First-principles data

We ran DFT-PBE on GeSnO4 (space group P21) and found that its mass per unit volume is 3.595 g/cm^3, its average distance from each atom to its closest neighbor is 1.792 Å, its lattice constant a is 5.417 Å, its b is 9.144 Å, its c is 5.449 Å and its angle between the a and c axes of the conventional cell is 119.1 °. When AlPbO$_2$ (space group P6$_3$/mmc, No. 194) is calculated with DFT-PBE, the mass per unit volume is 5.615 g/cm^3, the average distance from each atom to its closest neighbor is 1.927 Å, the lattice constant a is 3.872 Å, the c is 12.13 Å and the mean distance between the aluminum site and the 2 closest atoms is 1.703 Å. When LiAlSbNbO6 (space group Pm) is calculated with DFT-PBEsol, the mass per unit volume is 4.814 g/cm^3, the average distance from each atom to its closest neighbor is 1.890 Å, the lattice constant a is 4.182 Å, the b is 3.738 Å, the c is 7.608 Å and the angle between the a and c axes of the conventional cell is 91.92 °. When Nb$_4$AsP$_3$ (space group Cc, No. 9) (Cc atomic arrangement with 38% mixed pairs) is calculated with DFT-PBE, the mass per unit volume is 6.817 g/cm^3, the average distance from each atom to its closest neighbor is 2.542 Å, the lattice constant a is 9.560 Å, the b is 9.560 Å, the c is 6.227 Å and the angle between the a and c axes of the conventional cell is 112.5 °.